Calculated properties

Crystal & Case & Theory & Remark & Contribution of the assigned motion to the band [%] \\
\hline
α-cristobalite SiO2(101) with 4.9 single silanols per nm² & band of the Hf-N stretch of NH2 bonded to Hf (mixed with the motion of the slab's own bonds; one mode per cell) at the reacting site after the step O-HfCl3* + NH3 → O-HfCl2(NH2)* + HCl (earlier: HfCl4 binds at O-H and loses Cl as HCl), 1.6 nm² cell & r2SCAN+rVV10 & the product may have lower forms; less sure, as it couples to atoms that were held & 43 \\